rev-vdW-DF2 run on SbB3N4 (#8) finished: shear modulus (Hill average) = 43.51 GPa, Young's modulus (Hill average) = 108.6 GPa, Poisson's ratio (Hill average) = 0.248, longitudinal speed of sound in a polycrystal = 5.853 km/s, transverse speed of sound in a polycrystal = 3.389 km/s, elastic Debye temperature = 495.9 K
PET-OMat-S (machine-learned potential) run on Sn2ZnN (#194), fixed Ti2ZnN cell finished: shear modulus (Hill average) = 52.69 GPa, Young's modulus (Hill average) = 148.5 GPa, elastic constant C11 = 325.9 GPa, elastic constant C12 = 243.1 GPa, elastic constant C13 = 245.8 GPa, elastic constant C33 = 335.3 GPa
MACE-MPA-0 (machine-learned potential) run on Cd2SnGeSb4 (Ama2) finished: shear modulus (Hill average) = 10.56 GPa, Young's modulus (Hill average) = 29.10 GPa, Poisson's ratio (Hill average) = 0.378, longitudinal speed of sound in a polycrystal = 3.158 km/s, transverse speed of sound in a polycrystal = 1.399 km/s, elastic Debye temperature = 144.0 K
PET-OMat-S (machine-learned potential) run on Zr2Sn (#140) finished: shear modulus (Hill average) = 67.73 GPa, Young's modulus (Hill average) = 167.8 GPa, elastic constant C11 = 189.6 GPa, elastic constant C12 = 60.69 GPa, elastic constant C13 = 65.58 GPa, elastic constant C33 = 202.8 GPa
PET-OMAD-S (machine-learned potential) run on NbRh3 (#194) finished: shear modulus (Hill average) = 130.6 GPa, Young's modulus (Hill average) = 338.4 GPa, elastic constant C11 = 452.4 GPa, elastic constant C12 = 198.5 GPa, elastic constant C13 = 162.5 GPa, elastic constant C33 = 528.3 GPa
EAM (force field) run on TaW2Mo5 (#123) finished: shear modulus (Hill average) = 122.0 GPa, Young's modulus (Hill average) = 319.1 GPa, highest zone-centre vibration of the computed cell = 272.3 cm⁻¹, energy relative to the I4/mmm order = 0.178 meV/atom, Poisson's ratio (Hill average) = 0.308, longitudinal speed of sound in a polycrystal = 5.743 km/s
rigid-ion Morse (force field) run on calcium orthogermanate (#139), external pressure of 16 GPa finished: shear modulus (Hill average) = 95.03 GPa, Young's modulus (Hill average) = 252.1 GPa, elastic constant C11 = 385.6 GPa, elastic constant C12 = 159.1 GPa, elastic constant C13 = 174.3 GPa, elastic constant C33 = 394.9 GPa
GFN1-xTB (tight binding) run on In6PAs5 (#146) finished: shear modulus (Hill average) = 15.99 GPa, Young's modulus (Hill average) = 43.68 GPa, elastic constant C11 = 76.46 GPa, elastic constant C12 = 45.18 GPa, elastic constant C13 = 37.42 GPa, elastic constant C33 = 95.43 GPa
PET-OMAD-S+D3(BJ) (machine-learned potential) run on sulphur (#20) finished: shear modulus (Hill average) = 10.85 GPa, Young's modulus (Hill average) = 27.55 GPa, Poisson's ratio (Hill average) = 0.270; vs experimental value: S (Fddd): Young's modulus = 19.5 GPa; S (amorphous, glassy): Poisson's ratio = 0.379 (273 K); S (orthorhombic, Fddd): shear modulus = 5.3 GPa (single crystal, 298 K, isotropic average)
SevenNet-0 (machine-learned potential) run on PbZn2SeTe2 (#156) finished: shear modulus (Hill average) = 8.75 GPa, Young's modulus (Hill average) = 24.26 GPa, elastic constant C11 = 52.16 GPa, elastic constant C12 = 26.23 GPa, elastic constant C13 = 25.28 GPa, elastic constant C33 = 63.36 GPa
PET-OMAD-S+D3(BJ) (machine-learned potential) run on YInS3 (Cmc21) finished: shear modulus (Hill average) = 13.23 GPa, Young's modulus (Hill average) = 35.80 GPa, Poisson's ratio (Hill average) = 0.353
PET-OMAD-S (machine-learned potential) run on Ge3Pb6C (#160) finished: shear modulus (Hill average) = 8.66 GPa, Young's modulus (Hill average) = 24.20 GPa, elastic constant C11 = 50.33 GPa, elastic constant C12 = 30.95 GPa, elastic constant C13 = 33.62 GPa, elastic constant C33 = 58.55 GPa